First-principles data

free-standing (101) slab of tetragonal (P42/nmc) HfO2 with 6 cation layers, indexed on a 3.6 × 3.6 × 5.2 Å cell, bare, doped with 1 Y for Hf and 1 interstitial H per 45 Å² cell, dopants in the outermost cation layer by PBEsol on r²SCAN+rVV10 geometries (remark: the same calculation in r2SCAN+rVV10 missed its lab check; the doped film is only metastable; the doped film is only metastable with the dopants in the middle) -> segregation energy from the film's middle (negative if favorable) -2.160 eV per Y
freestanding (001)-oriented Hf0.5Zr0.5O2 thin film 6 cation layers thick, cut from the ferroelectric orthorhombic Pca2_1 phase, polar axis c, Hf and Zr in alternate planes, 1×2 cell, with 2 × (OH⁻ added on the positive face and H⁺ added on the negative face), doped with 2 Y for Hf and 1 O vacancy per 53 Å² cell, dopants in the outermost cation layer at the polarization's negative face by PBEsol on r²SCAN+rVV10 geometries (remark: the same calculation in r2SCAN+rVV10 missed its lab check; the doped film is only metastable with the dopants in the middle; includes a lasting rearrangement of the host with the dopants in the middle) -> segregation energy from the film's middle (negative if favorable) -0.332 eV per Y
8-cation-layer α-Al2O3(10-10) slab (corundum, R-3c) in vacuum, indexed on a 4.8 × 4.8 × 13.0 Å cell, 2×1 cell, bare, doped with 1 Y for Al per 123 Å² cell, dopants in the outermost cation layer by r²SCAN+rVV10 (remark: this method missed its lab check) -> segregation energy from the film's middle (negative if favorable) -2.087 eV per Y